r²SCAN predicts that Ta2Nb6O (space group I4/mmm) has a net moment of 0.00 μB per atom.
r²SCAN predicts that lithium calcium aluminum oxide (LiCa₃Al₆O₁₂) (space group P6₃mc) has a net moment of 0.00 μB per atom.
r²SCAN gives cobalt gallium phosphide (Co₆GaP₂) (space group P6̄2m) a net moment of 0.67 μB per atom.
r2SCAN+D4 predicts that PtSeS (space group R3m) has a net moment of 0.00 μB per atom.
r²SCAN predicts that silver manganese oxide (AgMn₄O₈) (space group P2/m) has a net moment of 0.08 μB per atom.
r²SCAN predicts that NiSc6N4 (space group I4/mmm) has a net moment of 0.00 μB per atom.
r²SCAN gives sodium scandium telluride (NaSc₂Te₄) (space group P2/m) a net moment of 0.00 μB per atom.
r²SCAN gives intermetallic Gd₂Fe₃Ni₇ (space group P2/m) a net moment of 0.27 μB per atom.
rev-vdW-DF2 predicts that intermetallic LiSn (space group Cmcm) has a net moment of 0.00 μB per atom.
r2SCAN+rVV10 gives intermetallic InBi (space group P6̄m2) a net moment of 0.00 μB per atom.
r2SCAN+U predicts that lanthanum chromium oxide (LaCr₃O₆) (space group Cmcm) has a net moment of 0.00 μB per atom.
PBEsol predicts that iridium silicide (Ir₃Si₅) (space group P4̄n2) has a net moment of 0.00 μB per atom.
HSE06 predicts that LaB3O6 (space group R3) has a net moment of 0.00 μB per atom.
r2SCAN+U predicts that Mn4B6O13 (space group I-43m) has a net moment of 0.00 μB per atom.
PBEsol gives Sc4Ru3Sn (space group Im-3m) a net moment of 0.00 μB per atom.
r²SCAN predicts that intermetallic Au₄Cd₃Zn (space group P3̄m1) has a net moment of 0.00 μB per atom.